DFT results

Calculations on CaCu5-type LaCo5 (No. 191) ((0001) in-plane biaxial strain of -0.75%) with PBE yield a strain normal to the (0001) plane of 0.744 %.

Calculations on FeCoNi (P3m1) (+0.5% biaxial strain in the (0001) plane) with PBE yield a strain normal to the (0001) plane of -0.327 %.

Calculations on Ga2AlP3 (P3m1) (+2.4% biaxial strain in the (0001) plane) with PBEsol yield a strain normal to the (0001) plane of -1.121 %.

Calculations on Hg2AsI (No. 160) ((0001) in-plane biaxial strain of +1.6%) with PBEsol yield a strain normal to the (0001) plane of -0.915 %.

Calculations on CoAgAl (No. 156) ((0001) in-plane biaxial strain of +1.6%) with PBE yield a strain normal to the (0001) plane of -1.226 %.

With PBE, we obtain for Mg5Zn3O8 (R3m) (+1% biaxial strain in the (0001) plane) a strain normal to the (0001) plane of -0.404 %.

With LDA, we obtain for GaInSb2 (P3m1) (-1% biaxial strain in the (0001) plane) a strain normal to the (0001) plane of 0.491 %.

Calculations on NaSrP (P-62m) (-1% biaxial strain in the (0001) plane) with PBE yield a strain normal to the (0001) plane of 0.475 %.

Calculations on Sn4Ge7Si (P3m1) (+0.8% biaxial strain in the (0001) plane) with LDA yield a strain normal to the (0001) plane of -0.341 %.

With LDA, we obtain for Sn3Si5 (R3m) (+2.4% biaxial strain in the (0001) plane) a strain normal to the (0001) plane of -1.091 %.

Calculations on WMoS2Te2 (No. 187) ((0001) in-plane biaxial strain of -1.6%) with rVV10 yield a strain normal to the (0001) plane of 0.844 %.

Calculations on HgZnS2 (No. 160) ((0001) in-plane biaxial strain of +1%) with PBE yield a strain normal to the (0001) plane of -0.693 %.

Calculations on SnHfO3 (No. 148) ((0001) in-plane biaxial strain of -4.5%) with rev-vdW-DF2 yield a strain normal to the (0001) plane of 5.074 %.

Calculations on Zr2CN (No. 166) ((0001) in-plane biaxial strain of +0.75%) with PBEsol yield a strain normal to the (0001) plane of -0.481 %.

Calculations on Fe3In2 (No. 166) ((0001) in-plane biaxial strain of +0.5%) with PBEsol yield a strain normal to the (0001) plane of -0.223 %.

Calculations on WSiC2 (P3m1) (-3% biaxial strain in the (0001) plane) with PBE yield a strain normal to the (0001) plane of 1.541 %.